Relaxed structures from a DFT study of In on Si's site near the interface of amorphous SiO2 on amorphous InGaZnO4

They can include metastable forms and reference structures, such as a clean host or a free molecule. Learned potentials proposed many of the starting structures, and made any amorphous part.

A periodic cell (Ga40In41O300Si69Zn40, charge -1), relaxed in HSE06:
490
Lattice="11 11 0 -11 11 0 0 0 26.3236" pbc="T T T"
O -6.247 10.334 0.036
O 4.757 10.324 -0.002
Si -1.69 10.1 0.126
Si 9.309 10.076 0.084
O -3.382 9.976 0.196
O 7.619 9.965 0.173
O 9.753 11.552 0.371
O -4.283 12.907 0.414
O 6.719 12.905 0.406
O 1.545 7.502 0.511
O -1.26 11.568 0.476
O 1.553 18.502 0.521
Zn -2.147 2.159 0.564
Zn 0.434 5.811 0.589
Zn -2.164 13.181 0.59
O -6.344 14.76 0.578
O 4.656 14.769 0.553
Zn 0.41 16.828 0.596
O 2.167 2.505 0.739
Ga -4.729 11.169 0.726
Ga 6.275 11.163 0.705
O 2.177 13.518 0.715
O -8.87 10.455 0.82
O 2.138 10.467 0.805
In -5.607 5.805 0.911
In 5.37 5.811 0.894
O -1.475 6.051 0.997
O -1.502 17.086 0.969
O -4.349 7.458 1.109
O 6.593 7.49 1.115
O -1.009 9.056 1.193
O -1.017 20.062 1.185
In -2.432 18.63 1.844
In -2.385 7.603 1.875
Ga 0.927 8.721 1.913
Ga 0.932 19.728 1.915
Zn 2.999 3.876 1.982
Zn 2.996 14.883 1.974
O -1.942 3.213 2.169
O 1.048 4.736 2.194
In -9.091 12.01 2.205
In 1.904 12.016 2.188
O -1.953 14.243 2.19
O 1.039 15.741 2.187
O -4.954 10.789 2.489
O 6.046 10.785 2.467
O 4.317 5.415 2.672
Zn -6.386 9.392 2.732
Zn 4.616 9.386 2.722
O 4.32 16.41 2.675
O -8.271 8.47 2.845
O 2.72 8.469 2.836
Ga -0.31 3.606 2.86
Ga -0.313 14.613 2.869
O -0.019 7.486 3.095
O -10.25 10.255 3.127
O 0.749 10.258 3.117
O -0.003 18.488 3.092
O -5.008 13.838 3.202
O 5.991 13.837 3.191
O 0.44 2.004 3.313
O 3.509 10.941 3.343
O 0.439 13.008 3.307
O -7.491 10.941 3.36
O -7.875 13.535 3.447
O 3.119 13.537 3.435
Zn 7.855 13.488 3.448
Zn -3.144 13.496 3.47
O 8.157 8.55 3.648
O -2.838 8.551 3.656
Zn 3.659 6.996 3.751
Zn 7.407 10.303 3.846
Ga -5.456 15.512 3.796
Ga 5.547 15.507 3.799
Zn 3.666 17.996 3.759
O -3.99 5.609 3.928
Zn 0.803 5.902 3.902
Zn -3.588 10.304 3.856
O -3.992 16.611 3.934
Zn 0.811 16.905 3.901
In -5.965 12.202 4.025
In 5.032 12.2 4.012
Ga -8.761 9.85 4.165
Ga 2.238 9.854 4.154
O -2.447 11.845 4.243
O 8.55 11.842 4.234
O -5.857 8.218 4.278
O 5.136 8.217 4.267
O -0.647 4.521 4.495
O -0.64 15.527 4.505
In -0.366 0.617 4.649
In -0.364 11.62 4.646
In -1.047 8.167 4.773
In -1.047 19.161 4.76
O 2.418 6.138 4.942
Zn -4.158 7.397 4.858
Zn 6.836 7.397 4.856
O 2.422 17.137 4.946
Ga -8.446 13.199 5.176
Ga 2.551 13.202 5.167
O -4.831 10.891 5.276
O 6.162 10.887 5.261
In -2.59 4.94 5.375
O -9.268 11.556 5.399
O 1.732 11.558 5.391
In -2.588 15.946 5.376
O -6.244 15.574 5.462
O 4.758 15.574 5.462
O -3.702 14.17 5.603
O 7.293 14.169 5.593
O -8.379 9.012 5.718
O 2.618 9.013 5.708
O -0.463 9.845 5.718
O -0.475 20.839 5.712
O -2.407 6.953 5.823
O -2.405 17.959 5.823
O -6.75 12.875 5.909
O 4.246 12.874 5.896
Zn -5.933 9.317 5.986
Zn 5.053 9.316 5.973
O 0.187 7.018 6.103
O 0.188 18.024 6.109
O 1.862 3.56 6.248
O -0.895 1.861 6.301
Zn -0.13 3.654 6.327
Ga 3.144 4.974 6.292
In 7.928 12.257 6.35
O -0.891 12.862 6.306
O 1.863 14.559 6.25
Zn -0.131 14.657 6.335
Ga 3.147 15.972 6.296
In -3.071 12.257 6.361
Ga 1.89 7.526 6.521
Ga 1.891 18.525 6.528
Ga -5.356 14.525 6.746
Ga 5.647 14.525 6.746
O 6.227 7.946 6.954
O -4.766 7.952 6.977
In 1.989 10.484 7.25
O -1.551 4.787 7.283
In -9.003 10.486 7.257
O -1.554 15.792 7.286
O 2.988 6.375 7.454
Ga -0.992 6.627 7.502
O -2.828 10.521 7.462
O 8.163 10.52 7.453
O 2.988 17.373 7.459
Ga -0.989 17.631 7.507
Zn -0.963 9.828 7.598
O 4.24 10.149 7.558
O -6.752 10.151 7.569
Ga 4.493 11.971 7.639
O -4.874 12.84 7.609
O 6.122 12.832 7.594
Zn -0.968 20.834 7.592
O -4.412 4.91 7.683
Ga -6.5 11.974 7.654
O -4.418 15.91 7.69
Ga -3.473 8.858 7.904
Ga 7.521 8.851 7.879
O -7.014 14.886 7.906
O 3.987 14.883 7.903
O 1.586 8.622 8.184
O -8.262 12.26 8.173
O 2.732 12.261 8.159
O 1.595 19.623 8.194
Zn -0.641 1.658 8.336
O -1.784 8.127 8.255
Zn -0.641 12.656 8.34
O -1.788 19.131 8.257
Zn -5.288 6.629 8.411
Zn 5.695 6.631 8.399
O -10.689 10.982 8.441
O -2.517 13.229 8.445
O 8.481 13.227 8.434
Ga 2.393 3.014 8.474
O 0.309 10.98 8.453
Ga 2.388 14.014 8.464
Ga -3.037 4.026 8.603
Ga -3.04 15.026 8.605
O 0.56 3.256 8.735
O 0.556 14.259 8.739
O 0.359 6.167 8.779
O 0.359 17.168 8.791
In 2.284 6.97 9.406
Ga -4.196 12.484 9.405
Ga 6.802 12.469 9.383
In 2.297 17.963 9.411
O -6.646 7.639 9.517
O 4.346 7.638 9.502
O -4.155 9.125 9.608
O 6.833 9.103 9.583
Ga -0.216 4.682 9.651
In -6.25 9.621 9.716
In 4.739 9.619 9.706
O -5.978 11.715 9.677
O 5.016 11.71 9.663
Ga -0.22 15.682 9.661
Zn -6.173 15.083 9.831
Zn 4.823 15.07 9.835
O -2.05 4.889 9.926
O -4.38 14.301 9.935
O 6.618 14.291 9.914
O -2.053 15.881 9.929
Zn 0.917 9.648 10
Zn 0.927 20.629 9.989
O -7.881 14.006 10.263
O 3.108 14.006 10.256
O -4.695 6.138 10.43
O -4.712 17.126 10.437
O 3.489 5.553 10.565
O 3.504 16.547 10.574
O -8.132 10.116 10.762
O 2.854 10.122 10.751
O 10.301 10.323 10.835
O -3.34 11.717 10.833
O 7.66 11.69 10.806
In -2.657 9.683 10.918
In 8.347 9.652 10.874
O -0.699 10.346 10.87
In -7.838 12.114 11.033
In 3.161 12.116 11.026
O 1.38 7.991 11.102
O 1.398 18.982 11.099
Ga -3.058 5.836 11.221
Ga -3.072 16.821 11.219
O 0.543 4.961 11.313
Ga -6.209 6.724 11.328
Ga 4.772 6.722 11.324
O 0.533 15.958 11.329
O -1.233 2.473 11.402
Zn 2.375 4.279 11.533
O -1.235 13.49 11.463
Zn 2.372 15.278 11.533
O -2.029 7.29 11.665
O -2.017 18.249 11.669
Ga -0.412 0.869 11.84
In -3.264 13.638 11.829
In 7.733 13.623 11.791
Ga -0.412 11.882 11.882
O 1.285 1.56 12
O 1.287 12.573 12.006
O -6.232 8.467 12.093
O 4.732 8.462 12.074
O 5.713 13.47 12.32
In 0.129 6.893 12.36
O -5.278 13.488 12.361
In 0.139 17.892 12.351
O -3.416 4.604 12.544
Zn -0.443 3.808 12.578
Zn -0.444 14.834 12.629
O -3.402 15.62 12.578
In -8.28 8.897 12.748
In 2.689 8.903 12.749
O 7.553 9.427 12.774
O -3.424 9.489 12.829
O 4.561 5.696 13.075
O -7.387 12.138 13.099
O 3.618 12.136 13.089
O 4.592 16.7 13.077
O 2.182 6.84 13.391
O -1.067 11.024 13.447
O 9.947 10.998 13.395
O 2.214 17.848 13.385
O 2.455 4.159 13.463
Zn -2.473 7.9 13.544
Ga 5.738 9.175 13.537
Si 5.143 12.527 13.532
O 2.48 15.168 13.462
Zn -2.497 18.867 13.537
O -0.866 5.473 13.56
Ga -5.219 9.185 13.559
O 5.93 11.103 13.637
Si -5.871 12.54 13.563
O -0.592 8.367 13.73
O -5.058 11.134 13.688
Zn 7.913 11.122 13.687
O -0.761 16.494 13.663
O -0.601 19.351 13.693
O -9.62 10.081 13.776
O 1.366 10.113 13.776
Zn -3.08 11.198 13.796
Si 3.117 5.61 13.911
O 8.219 12.994 13.92
In -5.032 15.235 13.912
In 6.001 15.223 13.908
Si 3.146 16.617 13.901
In 1.897 2.068 14.013
O -2.753 13.097 14.032
In 1.922 13.065 14.008
O -0.169 2.654 14.115
Si -0.158 20.837 14.147
Si -0.161 9.859 14.189
O -0.124 13.686 14.156
O -4.253 7.793 14.472
O 6.669 7.793 14.455
O -6.878 9.219 14.544
O 4.071 9.245 14.511
O 5.187 13.532 14.768
O -5.859 13.551 14.793
Si -1.574 2.473 14.914
Si -1.51 13.547 14.996
Si -1.276 5.319 15.122
Si -1.231 16.46 15.21
O -2.08 3.94 15.383
O -2.337 17.646 15.436
O -4.656 5.341 15.524
O 3.438 5.639 15.487
O -2.285 6.56 15.48
O -4.625 16.323 15.529
O 3.439 16.65 15.487
O -1.881 15.026 15.558
Si -3.927 6.722 15.672
O -0.628 10.022 15.748
Si -3.987 17.749 15.669
O -0.664 20.982 15.694
O 0.094 5.198 15.933
O -8.902 12.981 15.978
O 2.171 13.04 15.968
Si -6.896 9.703 16.108
Si 4.062 9.717 16.081
O 0.053 16.714 16.138
O -1.307 1.499 16.169
O -1.238 12.549 16.227
O -5.577 10.612 16.311
O 5.378 10.633 16.279
O -8.214 10.511 16.537
O 2.756 10.543 16.524
O 7.885 10.736 16.521
O -3.067 10.802 16.544
Si -1.456 11.023 16.711
Si 9.492 10.969 16.653
Si 3.584 5.141 17.034
O 4.257 8.46 17.044
Si 3.618 16.134 17.017
O -4.288 7.377 17.1
O 6.661 7.392 17.101
O -6.712 8.464 17.109
O -6.606 14.762 17.083
O 4.422 14.759 17.067
Si -8.521 11.994 17.162
Si 2.502 12.033 17.15
Si -4.465 11.217 17.292
Si 6.502 11.2 17.27
O -4.687 12.81 17.434
O 6.338 12.806 17.4
Si 0.518 5.38 17.485
O 2.09 4.984 17.626
O 2.114 15.971 17.622
Si 0.611 16.564 17.632
O 0.202 6.903 17.782
Si -5.691 7.503 17.901
Si 5.247 7.53 17.907
Si 4.993 13.549 17.945
O 4.452 6.136 17.973
O -7.211 12.437 18.019
O 3.82 12.442 18.017
Si -6.043 13.555 17.965
O 4.475 17.128 17.975
O 9.961 10.709 18.162
O -1.004 10.816 18.237
O -9.723 11.906 18.236
O 1.293 12.01 18.211
O 0.642 18.06 18.254
O -0.367 4.384 18.426
O -0.4 15.659 18.517
O -4.519 10.563 18.77
O 6.413 10.585 18.759
Si -0.078 0.668 19.053
Si -0.034 11.819 19.083
O -0.918 13.174 19.215
O -0.969 1.99 19.291
O -5.239 8.101 19.347
O 5.711 8.144 19.339
O -5.655 14.117 19.436
O 5.386 14.125 19.415
In 0.888 7.537 19.516
O 2.741 8.321 19.478
O 2.644 19.161 19.613
Si -0.622 3.499 19.743
Si 1.215 18.408 19.708
Si -0.663 14.657 19.756
Si -5.105 9.622 19.932
Si 5.853 9.653 19.951
O -6.625 9.989 20.373
O 3.134 14.965 20.441
O 3.088 3.958 20.456
O 4.395 10.051 20.518
O -10.726 10.99 20.468
O 1.437 17.043 20.522
O 0.205 19.369 20.518
O 1.176 5.895 20.63
O -0.229 8.791 20.579
O 0.363 11.321 20.553
O 0.668 3.341 20.688
O -1.844 4.097 20.659
O 0.64 14.579 20.696
Si -6.337 14.872 20.677
Si 4.719 14.857 20.67
O -1.899 15.158 20.698
Si 3.285 8.901 20.846
O 5.192 5.396 20.856
Si -7.64 8.855 20.893
O 5.246 16.379 20.876
Si 1.709 4.506 21.099
Si 1.807 15.59 21.081
O 6.815 9.798 21.24
O -4.249 9.789 21.282
Si 0.626 20.702 21.349
Si 0.53 9.928 21.379
O -8.803 9.591 21.737
O 2.097 9.61 21.698
O -6.924 7.683 21.767
O 3.979 7.706 21.759
O -6.022 14.047 22.033
O 4.993 14.025 22.024
Si -5.956 6.429 22.085
Si 4.93 6.449 22.053
Si -2.136 4.016 22.24
Si -2.195 14.981 22.277
O -4.483 6.976 22.414
O 6.414 6.972 22.421
O -3.445 14.007 22.532
O 7.559 14.121 22.537
O 1.904 4.582 22.717
O 1.96 15.762 22.674
O -0.158 20.758 22.738
O -0.173 10.093 22.829
Si -4.263 10.385 22.804
Si 6.8 10.389 22.761
O 6.154 11.869 22.85
O -2.138 19.027 22.84
O -2.385 5.483 22.944
O -2.071 8.133 22.866
O -4.966 11.841 22.875
O -0.833 3.451 23.004
Si -4.893 13.439 22.992
Si 6.153 13.462 22.986
O -0.85 14.472 23.01
O -2.523 16.412 23.025
O 8.376 10.609 23.116
Si -3.086 6.934 23.189
O -2.709 10.66 23.178
Si -3.21 17.888 23.206
O 4.318 5.588 23.317
Si 9.436 9.443 23.414
Si -1.547 9.575 23.438
O 4.404 16.597 23.353
O -4.943 9.377 23.847
O 6.116 9.408 23.824
Si 2.882 5.053 23.88
Si 2.946 16.087 23.892
O -5.205 13.896 24.521
O 5.8 13.892 24.513
Si -0.43 3.474 24.569
Si -0.439 14.485 24.577
O 2.318 6.353 24.703
O 2.376 17.362 24.729
O 0.732 2.39 24.846
O 2.971 3.73 24.843
O -3.386 6.931 24.799
O 0.732 13.406 24.831
O 2.975 14.718 24.776
O -3.472 17.931 24.818
O -1.309 9.447 25.027
O -1.313 20.367 25.001
O -8.17 9.103 25.084
O 2.816 9.1 25.067
O -8.028 11.942 25.122
O 2.972 11.943 25.099
O -0.118 4.961 25.178
O -0.125 15.977 25.171
O -1.866 3.206 25.318
O -1.865 14.208 25.333
Si 2.244 2.393 25.441
Si 2.248 13.393 25.418
In -2.296 5.292 25.628
In -4.791 8.451 25.618
In 6.146 8.469 25.599
In -2.321 16.299 25.612
Si 2.725 7.582 25.675
Si 2.755 18.594 25.712
Si -7.844 10.499 25.891
Si 3.15 10.496 25.867
O 4.28 7.281 26.149
Si -5.048 14.224 26.091
Si 5.96 14.226 26.082
O -6.694 7.297 26.196
O -4.119 4.567 26.312
O -4.129 15.568 26.319
